Simulation summary

crystal  space group  method  indium electric field gradient (V_zz) [×10²¹ V/m²]  EFG asymmetry parameter η at the In site  absolute value of the nuclear quadrupole coupling constant of indium [MHz]  maximum indium nuclear quadrupole resonance (NQR) frequency [MHz]  nitrogen electric field gradient (V_zz) [×10²¹ V/m²]  EFG asymmetry parameter η at the N site
La2InN  Cmcm  r2SCAN  9.61  0.62  179  29.0  -1.22  0.32